DFT results

Within HSE06 hybrid DFT, a neutral Au-site vacancy (V_Au) (site 2 of 3) in AuSn3 (#5) (32-atom cell) is found to have a DOS near E_F (about ±0.4 eV) of 0.382 states/eV per atom.

Within r2SCAN+SOC, the neutral Ga self-interstitial (Ga_i) in Ba3CaGa3 (#194) (42-atom cell) is found to have a DOS near E_F (about ±0.4 eV) of 0.552 states/eV per atom.

Within DFT (PBEsol), neutral antisite S on the Ge sublattice (S_Ge) in AgRhGeS4 (#74) (28-atom cell) is found to have a calculated widest band gap in the vicinity of the Fermi level of 0.348 eV and a calculated energy gap between occupied and unoccupied states of 0.348 eV.

Within r2SCAN meta-GGA, ScZn2 (P63/mmc) is found to have a DOS near E_F (about ±0.4 eV) of 0.744 states/eV per atom.

the MgInAl (100) surface (#129) (9.3 Å film) was studied in r2SCAN meta-GGA, where its surface formation energy equals 0.61 J/m².

Within r2SCAN meta-GGA, Pt3Ag5 (#123) (remark: doubtful) is found to have a DOS near E_F (about ±0.4 eV) of 0.698 states/eV per atom.

Within r2SCAN meta-GGA, substitutional Co on the Pt site (Co_Pt) (site 1 of 3) in BaPt2P3 (#14) (1 in 8) is found to have a total spin moment m_s of the cell of 0.999 μB and a maximum local spin moment of 1.002 μB.

Substitutional Sc on the Ca site (Sc_Ca) (9-fold site) in Ca3Ni2Ga3 (#11) (1 in 12) was studied in BEEF-vdW, where its DOS near E_F (about ±0.4 eV) equals 0.665 states/eV per atom.